Computed values

Formula	System	Functional	Remark	Result
amorphous SiO2 surface with an F coverage of 4.1 nm⁻²	etch step (*O)2SiF2 + Cl(g) → (*O)SiClF2 + *O• (Cl• breaking the Si-O back bond, from the Si side; once the site has reacted with 1 HF), 1.45 nm² cell, Si site starting with 1.56 and 1.57 Å bonds to F and 1.60 and 1.60 Å bonds to O	ωB97M-V//r2SCAN+rVV10	not checked against measurements; one patch of a glass that a learned potential made; one site of one small amorphous model; the surface is metastable, as it has a lower form; without the halogen atom's spin-orbit coupling	E_ads before reaction (negative = bound) -0.18 eV; reaction energy from the separated reactants to the product 1.14 eV; reaction energy from the separated reactants to the product, at the best site found 1.01 eV
H-covered Si(001)-2×1, strained by +3.0% in its plane	reaction Si3H8(g) + H* → SiH3* + Si2H6(g) (exchange with a surface group; the molecule's Si atom gives one of its own H atoms to the leaving group, and takes the surface's) at a surface Si atom, 2.51 nm² cell	r2SCAN+rVV10	not checked against measurements	E_ads before reaction (negative = bound) -0.45 eV; reaction energy ΔE, separated reactants → separated products -0.23 eV; energy change from separated reactants to products still adsorbed on the surface -0.48 eV; energy cost of desorbing the gaseous product from the surface 0.25 eV
Si0.5Ge0.5(001)-(2×1) with H background coverage around the reaction site	reaction SiHCl3(g) → SiHCl2* + Cl* (dissociative adsorption) at the two atoms of one dimer (bare Si and bare Si), A = 2.46 nm² per surface cell	RPBE//r2SCAN+rVV10	not checked against measurements; one random arrangement of the alloy	E_ads before reaction (negative = bound) 0.28 eV; reaction energy relative to the separated reactants -1.46 eV
H-terminated 4H-SiC(0001)	reaction AlCH3(g) + H* → AlH(CH3)* (insertion in a surface bond) at a surface Si atom, A = 0.98 nm² per surface cell	HSE06-D3(BJ)//r2SCAN+rVV10	not checked against measurements	E_ads before reaction (negative = bound) -0.42 eV; reaction energy relative to the separated reactants -1.49 eV